First-principles data

Calculations on a surface In atom (bonded to 4 O, and to Cl of the adsorbate; 1.1 Å below the adsorbate-free surface's top heavy atom) beside intact adsorbed GaCl3 on bare amorphous InGaZnO4 (coverage 0.86 per nm²) with r²SCAN+rVV10 (remark: one small patch, and a learned potential made the glass; partly dissociated, with a bond stretched by over 18%) yield a shortest bond length In-O of 1.96 Å, a longest bond length In-O of 2.39 Å and a bond length In-Cl (to the adsorbate) of 2.61 Å.